According to PBEsol on HSE06 geometries, Si on N's site next to Si on N's site in β-Si3N4 [P63/m] (charge +1, spin 1/2, on the N site with 3 Si at a mean 1.73 Å and the N site with 3 Si at a mean 1.73 Å, about C3 symmetry) (remark: this charge is never the stable one) has an integrated spin density summed over all N sites of 0.39 electrons and an integrated spin density summed over all Si sites of 0.61 electrons.